| Compound | Space group | Method | Result |
|---|---|---|---|
| GaSc4GeC2 | #187 | DFT (r2SCAN) | imaginary part of the interband dielectric function at 3 eV 7.6; imaginary part of the interband dielectric function at 5 eV 8.4 |
| La-Cu-Au compound La2Cu2Au | #12 | DFT (r2SCAN) | imaginary part of the interband dielectric function at 3 eV 9.2; imaginary part of the interband dielectric function at 5 eV 4.8 |
| Nb4GaGeC2 | P-6m2 | DFT (r2SCAN) | imaginary part of the interband dielectric function at 0.5 eV 37; imaginary part of the interband dielectric function at 0.75 eV 49; imaginary part of the interband dielectric function at 1 eV 45; imaginary part of the interband dielectric function at 1.25 eV 31; imaginary part of the interband dielectric function at 1.5 eV 21; imaginary part of the interband dielectric function at 2 eV 18 |
| Ba3Rh2In4 | C2/m | DFT (r2SCAN) | imaginary part of the interband dielectric function at 0.5 eV 58; imaginary part of the interband dielectric function at 0.75 eV 42; imaginary part of the interband dielectric function at 1 eV 34; imaginary part of the interband dielectric function at 1.25 eV 24; imaginary part of the interband dielectric function at 1.5 eV 19; imaginary part of the interband dielectric function at 2 eV 14 |
| Sc-Rh-Al compound Sc4Rh5Al | #123 | DFT (r2SCAN) | imaginary part of the interband dielectric function at 3 eV 7.2; imaginary part of the interband dielectric function at 5 eV 14 |
| ZrTaFeRu | P4mm | DFT (r2SCAN) | imaginary part of the interband dielectric function at 0.5 eV 58; imaginary part of the interband dielectric function at 0.75 eV 31; imaginary part of the interband dielectric function at 1 eV 29; imaginary part of the interband dielectric function at 1.25 eV 27; imaginary part of the interband dielectric function at 1.5 eV 28; imaginary part of the interband dielectric function at 2 eV 25 |
| Y-Mg-Ni compound YMg5Ni2 | #71 | DFT (r2SCAN) | imaginary part of the interband dielectric function at 3 eV 7.6; imaginary part of the interband dielectric function at 5 eV 3.5 |
| Hf-Ti-Rh-Zn compound HfTiRh4Zn2 | #123 | DFT (r2SCAN) | imaginary part of the interband dielectric function at 0.5 eV 63; imaginary part of the interband dielectric function at 0.75 eV 57; imaginary part of the interband dielectric function at 1 eV 44; imaginary part of the interband dielectric function at 1.25 eV 36; imaginary part of the interband dielectric function at 1.5 eV 29; imaginary part of the interband dielectric function at 2 eV 17 |
| V2CoGa | P4/mmm | DFT (r2SCAN) | imaginary part of the interband dielectric function at 0.5 eV 79; imaginary part of the interband dielectric function at 0.75 eV 48; imaginary part of the interband dielectric function at 1 eV 34; imaginary part of the interband dielectric function at 1.25 eV 29; imaginary part of the interband dielectric function at 1.5 eV 29; imaginary part of the interband dielectric function at 2 eV 26 |
| TaNi3 | Pmmn | DFT (r2SCAN) | imaginary part of the interband dielectric function at 3 eV 24; imaginary part of the interband dielectric function at 5 eV 11 |
| Sr2SnGe | Amm2 | DFT (r2SCAN) | imaginary part of the interband dielectric function at 3 eV 14; imaginary part of the interband dielectric function at 5 eV 5.2 |
| Ag-Ga-Al compound AgGa4Al5 | #12 | DFT (r2SCAN) | imaginary part of the interband dielectric function at 0.5 eV 229; imaginary part of the interband dielectric function at 0.75 eV 160; imaginary part of the interband dielectric function at 1 eV 114; imaginary part of the interband dielectric function at 1.25 eV 68; imaginary part of the interband dielectric function at 1.5 eV 46; imaginary part of the interband dielectric function at 2 eV 20 |